{"compound": "NbMoCo", "space_group": "P1", "method": "HSE06 hybrid DFT", "remark": "doubtful: it includes the strain energy of another functional's geometry", "energy relative to the I4mm ordering [meV atom⁻¹]": 78.90}
{"compound": "Nb₃VCr₂Co₂", "space_group": "Cmcm", "method": "HSE06 hybrid DFT", "remark": "doubtful: it includes the strain energy of another functional's geometry", "energy relative to the I4mm ordering [meV atom⁻¹]": -28.85}
{"compound": "Sc2Ti2BiSb", "space_group": "Cmmm", "method": "r2SCAN+SOC", "remark": "doubtful: it includes the strain energy of another functional's geometry", "energy relative to the I4mm ordering [meV atom⁻¹]": 1.751}
{"compound": "Ti4NbW3Cu4", "space_group": "Amm2", "method": "HSE12s", "remark": "doubtful: it includes the strain energy of another functional's geometry", "energy relative to the I4mm ordering [meV atom⁻¹]": 2.363}
{"compound": "MgCo₂AsP", "space_group": "Cm", "method": "DFT-LDA", "remark": "doubtful: it includes the strain energy of another functional's geometry", "energy relative to the I4mm ordering [meV atom⁻¹]": -7.423}
{"compound": "YScZr₆Cu₄", "space_group": "Amm2", "method": "MACE-MPA-0 (machine-learned potential)", "energy relative to the I4mm ordering [meV atom⁻¹]": 0.527}
{"compound": "KRb3Li4Te4", "space_group": "Amm2", "method": "GGA-PBEsol", "energy relative to the I4mm ordering [meV atom⁻¹]": -0.009}
{"compound": "La₃NdTe₄Cl₄", "space_group": "Pmm2", "method": "PET-OMat-S (machine-learned potential)", "energy relative to the I4mm ordering [meV atom⁻¹]": -0.587}
{"compound": "CsRbMgI₄", "space_group": "Cmcm", "method": "r2SCAN+rVV10", "remark": "doubtful: it includes the strain energy of another functional's geometry", "energy relative to the I4mm ordering [meV atom⁻¹]": 0.549}
{"compound": "BaSrMgS₂I₂", "space_group": "Cmmm", "method": "vdW-DF-cx", "remark": "doubtful: it includes the strain energy of another functional's geometry", "energy relative to the I4mm ordering [meV atom⁻¹]": -0.664}